Simulation summary

crystal & system & method & remark & result \\
\hline
atomic fluorine on Ru(10-10) & lowest-energy site at a coverage of 1.4 F/nm² & rev-vdW-DF2 & - & maximum atomic displacement d_max in the host 0.07 Å; elastic strain energy stored in the host lattice 0.09 eV \\
O at a subsurface interstitial site of the C54-phase TiSi2(131) surface terminated by both Si and Ti & axes a < b < c, the most weakly bound atom of an adsorbed layer of 5.4 O atoms/nm² (4 per cell), with the others left on the surface, most stable site up to 2.15 Å deep & rev-vdW-DF2 & metastable, as a structure with another adatom moved lies lower & magnitude of the largest host-atom displacement from all O in the simulation cell 0.88 Å; substrate deformation energy per supercell caused by all its O atoms 1.70 eV \\